Computed values

Calculations on the reaction In* + HfCl4(g) → [1 Hf in In's place, with 1 Cl adsorbed]* + InCl3(g) at a top In atom (originally bonded to 5 O) on bare bixbyite-type In2O3(111) (1.78 nm² cell) with rev-vdW-DF2//r2SCAN+rVV10 (remark: not checked against measurements) yield a reaction energy ΔE of the surface conversion of -1.97 eV.
With transition-state theory on rev-vdW-DF2//r2SCAN+rVV10, we obtain for the reaction O-H* + Hf(MeCp)2Me(OMe) → O-Hf(MeCp)2Me* + MeOH (Hf(MeCp)2Me(OMe) = methoxo(methyl)bis(methylcyclopentadienyl)hafnium) on Cu2O(100) with bridging OH at an areal density of 5.6/nm², standing in for copper's native oxide (1.43 nm² cell, gas at 10 Pa) (remark: this method missed its lab check on sticking probabilities) a log10 of the site-normalised net rate (s⁻¹) at 150 °C, parallel reactions not considered of -1.5, a log10 of the site-normalised net rate (s⁻¹) at 250 °C, parallel reactions not considered of -2.1, a log10 of the site-normalised net rate (s⁻¹) at 350 °C, parallel reactions not considered of -2.4 and a log10 of the site-normalised net rate (s⁻¹) at 450 °C, parallel reactions not considered of -2.7.
Calculations on gaseous IrS (name: iridium monosulfide) with ωB97M-V without VV10//ωB97X-D3(BJ) (remark: not checked against measurements) yield an electronic contribution to the mean static polarizability of 9.60 Å³.
With r2SCAN+rVV10, we obtain for HCl on the clean TiO2-terminated tetragonal SrTiO3(001) surface (coverage 0.83 per nm², intact) (remark: the real surface's reconstruction is left out; at best metastable, as a reacted form is lower in r2SCAN+rVV10) a q_ads (Bader, net) of -0.01 e and an adsorption-induced change in vacuum level, ΔE_vac of -0.31 eV.
Calculations on a Si dangling bond (Si_2O≡Si•) near the interface of the HfO2/SiO2 stack with Si(001) (model 2) (0.5 Å into the Si from interface 1, the upper (001) face of Si against SiO2, total charge 0, reaction: Si• + H2 → Si-H + H) with r2SCAN + harmonic transition-state theory (remark: one path at one site in one model; the released atom ends up bonded, not free; only H's modes are counted; no tunnelling; the same calculation in HSE06 missed its lab check) yield a forward H/D kinetic isotope effect at 125 °C of 4.5, a forward H/D kinetic isotope effect at 400 °C of 2.9, a reverse-rate isotope ratio, H over D, at T = 125 °C of 4.7 and a reverse-rate isotope ratio, H over D, at T = 400 °C of 2.5.
Calculations on a vacuum-separated ZrO2 (100) slab containing 4 cation planes and constructed from the non-centrosymmetric orthorhombic structure (space group Pca2_1) (polar axis c, in-plane lattice relaxed, with areas as cut, bare) with r2SCAN+rVV10 (remark: not checked against measurements) yield an avg. O bond length (O CN = 2, higher-E_vac side) of 1.97 angstrom, a mean net atomic charge from Bader analysis for oxygen bonded to 2 cations at the surface with the higher vacuum energy level of -1.20 e, an avg. O bond length (O CN = 3, higher-E_vac side) of 2.17 angstrom and a mean net atomic charge from Bader analysis for oxygen bonded to 3 cations at the surface with the higher vacuum energy level of -1.36 e.
Calculations on a single Ru adatom at a close-packed step of W(110) with r2SCAN+rVV10 (remark: the slab's magnetism may be an artefact) yield an energy change on moving from the terrace to the foot of the step of -0.109 eV.
Calculations on the reaction [C2H3O2]* + MoCl5 → Cl* + [C2H3O2]MoCl4* at a full inhibitor layer of acetic acid (bound by AcOH + OH* → C2H3O2* + H2O; 5.4 per nm²) on OH-terminated amorphous Al2O3 (7.2 OH nm⁻²) (1.11 nm² cell) with rev-vdW-DF2//r2SCAN+rVV10 (remark: not checked against measurements; an unconfirmed saddle; one patch of a glass that a learned potential made; other bonds change too; the reference layer relaxed to a lower form; the slab has a lower form) yield an E_TS − E(separated reactants) of 1.12 eV and an activation barrier relative to the adsorbed state of 2.06 eV.
Calculations on an O atom (bonded to 1 In and 2 Ga; 2.89 Å from the defect) at an O vacancy (charge 0; the missing O was bonded to 1 In, 1 Ga and 1 Zn; nearest metals Ga at 1.4 Å, In at 1.8 Å, Zn at 2.5 Å, In at 3.5 Å and In at 3.5 Å) in amorphous In-Ga-Zn oxide (In:Ga:Zn = 1:1:4) with r2SCAN (remark: not checked against measurements; a learned potential made the glass; with the core hole its sign may differ) yield an O 1s BE shift (initial state only) vs. mean O BE of the defect-free film of 0.12 eV and an initial-state O 1s core-level binding energy shift relative to the same atom in the defect-free structure of -0.17 eV.
Calculations on splitting of Ru(CO)2* into Ru(CO)* and CO* on the (0001) face of ruthenium with preadsorbed nitrogen at 3.9 × 10¹⁴ cm⁻² (1.02 nm² cell) with harmonic transition-state theory on optB88-vdW//rev-vdW-DF2 (remark: the same calculation in rev-vdW-DF2 missed its lab check on clean surfaces' barriers; the barrier may be too high, as the path starts above the reactants' lowest state; the search may have missed a lower arrangement of the layer) yield a log₁₀ of the forward rate constant k_f (s⁻¹) at 200 °C of 5.7, a log₁₀ of the forward rate constant k_f (s⁻¹) at 300 °C of 6.8, a log₁₀ of the forward rate constant k_f (s⁻¹) at 400 °C of 7.7 and a log₁₀(k_−1/s⁻¹), reverse step, per site with θ = 1 for each reacting adsorbate, T = 300 °C of 8.7.
With r2SCAN+rVV10, we obtain for Hf0.5Zr0.5O2:La (Pca2₁, 6.25% cation-site substitution, 1.56% of O sites vacant for charge balance) ((001) film at +1% biaxial strain, one quasi-random Hf15Zr15La2O63 cell, uniform polarization reversal with oxygen crossing the cation planes, through Pbcm) (remark: not checked against measurements) a transition-state energy for polarization switching, relative to the initial polar state of 142.0 meV per formula unit, an energy of the switched state referenced to the as-built state, dopants staying on the same sites of 6.3 meV per formula unit and a half the switched polarization along c of 66.8 μC/cm².
Calculations on an O atom (neighbours Ga at 1.82 Å (which has 3 O), In at 2.12 Å (5 O), In at 2.24 Å (6 O); 2.9 Å from the defect) at an O vacancy (charge +1; the missing O was bonded to 1 In and 2 Ga; nearest metals Ga at 1.8 Å, Ga at 2.1 Å, In at 2.6 Å, Ga at 3.3 Å and Zn at 3.6 Å) in amorphous InGaZnO_x (In/Ga/Zn molar ratio 3/2/1) with r2SCAN (remark: not checked against measurements; a learned potential made the glass; it may ionize in a larger cell; this form is never the stable one in HSE06) yield an isotropic ¹⁷O hyperfine constant a_iso of -56.1 MHz, a principal ¹⁷O HFCC (smallest in magnitude) of -44.3 MHz, a ¹⁷O hyperfine tensor eigenvalue of second-largest magnitude of -45.2 MHz and a principal ¹⁷O HFCC (largest in magnitude) of -79.0 MHz.
With scalar-relativistic ωB97M-V, we obtain for a two-atom system of uncharged Si and Co in free space (lowest electronic state found, relative to the separate atoms) (remark: not checked against measurements) a pair potential V(r) at r = 0.5 Å of 751.5 eV, a pair potential V(r) at r = 0.6 Å of 433.8 eV, a pair potential V(r) at r = 0.7 Å of 259.6 eV, a pair potential V(r) at r = 0.8 Å of 152.0 eV, a pair potential V(r) at r = 0.9 Å of 88.91 eV and a pair potential V(r) at r = 1 Å of 52.84 eV.
With transition-state theory on rev-vdW-DF2//r2SCAN+rVV10, we obtain for the reaction MoCl5 → MoCl4* + Cl* at a full inhibitor layer of aniline (bound by aniline → C6H6N* + H*; 1.4 per nm²), less one molecule per cell, on dried a-SiO2 with strained, exposed Si sites and 1.4 free OH/nm² (1.45 nm² cell, gas at 10 Pa) (remark: not checked against measurements; one patch of a glass that a learned potential made; the product can fall back, so it assumes a further step that takes 1 s; the slab has a lower form; with estimated vibrations) a log10 of the site-normalised net rate (s⁻¹) at 250 °C, parallel reactions not considered of 2.3, a log10 of the site-normalised net rate (s⁻¹) at 400 °C, parallel reactions not considered of -1.2 and a log10 of the site-normalised net rate (s⁻¹) at 550 °C, parallel reactions not considered of -3.4.
With PBE0-D3(BJ)//ωB97X-D3(BJ), we obtain for gas-phase dissociative attachment (e + Mo(C2H4)(CO)5 → CO + Mo(C2H4)(CO)4⁻) (remark: not checked against measurements) an E_th (thermochemical, 0 K) of -0.13 eV.
Calculations on an O atom (bonded to 2 Ga and 1 Zn; 2.78 Å from the defect) at an O vacancy (charge 0; the missing O was bonded to 2 Ga and 1 Zn; nearest metals Ga at 1.5 Å, Ga at 1.7 Å, Zn at 2.2 Å, Ga at 3.2 Å and Ga at 3.3 Å) in amorphous Ga-Zn mixed oxide with a molar Ga-to-Zn ratio of 2:1 with r2SCAN (remark: such values missed their lab check; a learned potential made the glass) yield a ¹⁷O quadrupole coupling C_Q (eQV_zz/h) of 3.90 MHz and a quadrupole asymmetry parameter η of 0.58.
Calculations on the aqueous etching reaction in which HF acts with H3PO4 to split the Si–N bond of SiF3-N(SiH3)2 (a model cluster for Si3N4) (3 further explicit waters, etchant at 1 mol/L, its parts already together, associative path) with ωB97M-V/SMD//B3LYP-D4 (remark: this method missed its lab check) yield a reactant-complex free energy at 25 °C, referenced to the free reactants of 29.1 kJ mol⁻¹, a ΔG‡(TS1) vs. separated reactants (Si–F formation + H transfer, 25 °C) of 31.6 kJ mol⁻¹, a relative Gibbs energy of intermediate 1 (adduct, 25 °C, separated reactants = 0) of 5.1 kJ mol⁻¹, a G(TS2, 2 H transfers) − G(separated reactants) at 25 °C of 29.9 kJ mol⁻¹, a G(INT2, adduct) − G(separated reactants) at 25 °C of 6.2 kJ mol⁻¹ and a Gibbs free energy of TS3 (Si-O bond formation) relative to the separated reactants at 25 °C of 14.2 kJ mol⁻¹.
With r2SCAN+rVV10, we obtain for an isolated Ru adatom on Cu(111) whose top layer contains Pb at a fraction of 1/4 (remark: the adatom is metastable, as it's lower once it enters or rearranges the surface; functionals disagree on its spin; the added element's arrangement is assumed) an energy change on exchange with a surface atom of -0.746 eV.
With r2SCAN, we obtain for an In atom (bonded to 5 O; 2.97 Å from the defect) at interstitial H (charge +1; as a hydroxyl; nearest metals Ga at 2.4 Å, In at 2.6 Å, Ga at 2.9 Å, In at 3.0 Å and In at 3.2 Å) in amorphous In-Ga mixed oxide with a molar In-to-Ga ratio of 1:1 (remark: not checked against measurements; a learned potential made the glass; without the cell's charged background, about 0.2 eV higher per unit of positive charge; with the core hole its sign may differ) an In 1s BE shift (initial state only) vs. mean In BE of the defect-free film of 0.15 eV and an initial-state In 1s core-level binding energy shift relative to the same atom in the defect-free structure of 0.17 eV.
With HSE06, we obtain for V_O–2H complex in low-density a-InGaZnO4 (5.24 g/cm³) (remark: a learned potential made the glass; not checked against measurements) a standard deviation over sites of the reaction energy per H for filling the vacancy from H2 gas, charge state 0 empty and 0 filled, Fermi level at the CBM of 0.20 eV and a standard deviation over sites of the reaction energy per H for filling the vacancy from H2 gas, charge state +2 empty and 0 filled, Fermi level at the CBM of 0.27 eV.
Calculations on the reaction O-[C6H11]* + Hf(NMe2)4 → O-Hf(NMe2)3* + [C6H11]NMe2 (Hf(NMe2)4 = tetrakis(dimethylamido)hafnium) at a full inhibitor layer of 3-hexyne (bound by hexyne + H* → C6H11*; 2.5 per nm²), less one molecule per cell, on amorphous HfO2 with 6.7 OH per nm² (1.19 nm² cell, gas at 10 Pa) with transition-state theory on rev-vdW-DF2//r2SCAN+rVV10 (remark: not checked against measurements; an unconfirmed saddle; one patch of a glass that a learned potential made; the separated products may be too high; with estimated vibrations) yield a log10 of the site-normalised net rate (s⁻¹) at 150 °C, parallel reactions not considered of -12.2, a log10 of the site-normalised net rate (s⁻¹) at 250 °C, parallel reactions not considered of -11.2 and a log10 of the site-normalised net rate (s⁻¹) at 350 °C, parallel reactions not considered of -10.6.
Calculations on F on N's site next to interstitial H in wurtzite GaN in P63mc (charge +1, C1 symmetry, local vibrational mode: the 2nd highest of 4) with RPBE at r2SCAN's lattice yield an ω_harm (72-site cell, 1 k-point) of 982 cm⁻¹.
Calculations on substitutional Ti on one Si site 4.5 Å below the Si-terminated CoSi2(111) surface with rev-vdW-DF2 yield a height h of Ti above the top atoms of the bare surface of -4.45 angstrom, an off-site relaxation distance of titanium of 0.09 angstrom, a nearest Ti–Co separation of 2.36 angstrom, a nearest Ti–Si separation of 2.70 angstrom, a Bader charge of the titanium atom of 1.24 e and a maximal displacement magnitude among host atoms of 0.19 angstrom.
With scalar-relativistic r2SCAN, we obtain for a two-atom system of uncharged Rb and I in free space (lowest electronic state found, head-on collision, by centre-of-mass energy) (remark: not checked against measurements) a closest-approach distance at 1000 eV of 0.698 angstrom and a closest-approach distance at 3000 eV of 0.4898 angstrom.
Calculations on the reaction SiHCl3(g) → SiHCl2* + Cl* (dissociative adsorption) at two neighbouring atoms of a step's edge (bare Si and bare Si) on otherwise H-covered 4H-SiC(000-1) with bilayer steps (2.62 nm² cell) with r2SCAN+rVV10 (remark: this method missed its lab check on barriers; a lower path may exist; a spin crossing wasn't calculated; a structure isn't fully relaxed; its electronic state is in doubt) yield a saddle-point energy relative to the separated reactants of -0.07 eV.
Calculations on the reaction B2H6 → B2H5* + H* (opening one of the surface's Si-Si bonds) on Si(100)-(2×1), with one H on each dimer atom (1.18 nm² cell) with HSE06-D3(BJ)//r2SCAN+rVV10 (remark: not checked against measurements) yield an E(adsorbed products) − E(separated reactants) of 0.56 eV.
Calculations on an unsupported (110) film with a thickness of 1.03 nm, made of AlPt in P213 (18 atomic layers, both faces Al-terminated and cut 0.65 Å above the next Al/Pt layer) with PBEsol on rescaled r2SCAN geometries (remark: not checked against measurements) yield an energy ΔE above the bulk crystalline phase (T = 0 K) of 0.346 eV/atom and an energy relative to bulk, normalised to the nominal surface area (T = 0 K) of 1.98 J m⁻².
Calculations on the aqueous oxidation of the Si-H bond of Si(OH)-H on an edge of a ten-atom cage cut from silicon and capped with H, as on a (100) face (a cluster model of silicon) by H2O2 (3 further explicit waters, etchant at 1 mol/L, an alternative to the lowest path found, multistep oxidation) with PBE0-D3(BJ)/SMD//B3LYP-D4 (remark: this method missed its lab check) yield an overall free-energy barrier ΔG‡ (25 °C, largest climb from the reactants or any earlier minimum) of 114.6 kJ mol⁻¹.
With r2SCAN+rVV10 with PBEsol's Born charges and ε∞, we obtain for RP-phase Sr2TiO4 with 4 Pb_Sr per 4 f.u. (lowest arrangement found, stress-free, space group P21/m, the ideal Ruddlesden-Popper cell's axes a ≤ b, single domain at 0 K and fixed strain) (remark: this method missed its lab check) a directionally averaged static relative permittivity ε_r of 34.7, a static dielectric constant along a of 55.2, a b-axis static dielectric constant of 23.3 and a static relative permittivity along the c axis of 25.5.
With transition-state theory on rev-vdW-DF2//r2SCAN+rVV10, we obtain for HfCl4 adsorbed on a full inhibitor layer of 1,2-ethanedithiol (bound by ethanedithiol + NH2* → C2H5S2* + NH3; 3.4 per nm²) on amorphous Si3N4 with 4.3 NH2 and 4.3 NH per nm² (1.16 nm² cell, gas at 10 Pa) (remark: not checked against measurements; one patch of a glass that a learned potential made; the reference layer relaxed to a lower form; the slab has a lower form; with estimated vibrations) a log10 θ_eq of the intact molecule at 250 °C, neglecting reactions of -3.7.
Calculations on monoclinic HfO2 (P21/c) in which aluminum takes 6.25% of the metal sites by successively filling neighboring metal planes normal to the polar phase's c axis and is compensated by vacancies at 1.56% of the oxygen positions (stress-free, Hf30Al2O63 cell) with PBEsol (remark: not checked against measurements) yield an energy difference from the polar Pca2_1 phase, E − E(Pca2_1) of -52.4 meV per formula unit.
Calculations on the Ru interstitial (Ru_i) in Al3YN4 in Cm (an ordered alloy) with r2SCAN with HSE06 band edges (remark: a lower state may be missing; less sure for a partly filled d or f shell; the host's gap may be too narrow; the guest may have taken a host atom's site) yield a transition level (0/2+) above E_v of 2.33 eV and a transition level (0/2+) below E_c of 1.38 eV.